Calculated properties

PBEsol run on SnSi4C in P3m1, +0.8% biaxial strain in the (0001) plane finished: strain energy = 0.658 meV atom⁻¹, mean in-plane stress (negative in compression) = 0.860 GPa
PET-OMat-S (machine-learned potential) run on Mg₃O₄Zn in P-43m, #215, -1.5% biaxial strain parallel to (001) finished: strain energy = 2.100 meV atom⁻¹, mean in-plane stress (negative in compression) = -1.882 GPa
MACE-MPA-0 (machine-learned potential) run on As₃Ga₇InP₅ in Cm, #8, uniaxial strain ∥ [010]: -1% finished: strain energy = 0.744 meV atom⁻¹, applied uniaxial stress (σ > 0 for tension) = -1.056 GPa
MACE-MPA-0 (machine-learned potential) run on wurtzite SZn in P6₃mc, #186, +1.2% biaxial strain parallel to (0001) finished: strain energy = 2.587 meV atom⁻¹, mean in-plane stress (negative in compression) = 1.670 GPa
LDA run on KAgBr2 in P-3m1, -0.75% biaxial strain in the (0001) plane finished: strain energy = 0.478 meV atom⁻¹, mean in-plane stress (negative in compression) = -0.382 GPa
rev-vdW-DF2 run on Ge₂SeSn₂Te₃ in Pm, #6, uniaxial strain ∥ [100]: -2.25% finished: strain energy = 0.952 meV atom⁻¹, applied uniaxial stress (σ > 0 for tension) = -0.467 GPa
GFN1-xTB (tight binding) run on Ni6GeSi5 in Pmm2, -3.6% biaxial strain in the (001) plane (remark: doubtful: it relaxed to a cell whose proportions differ from the given one's by over 8%) finished: strain energy = 13.66 meV atom⁻¹, mean in-plane stress (negative in compression) = -5.026 GPa
PET-OMAD-S (machine-learned potential) run on GaIn₃SeTe₃ in Immm, #71, uniaxial strain ∥ [100]: +2.4% finished: strain energy = 2.676 meV atom⁻¹, applied uniaxial stress (σ > 0 for tension) = 1.258 GPa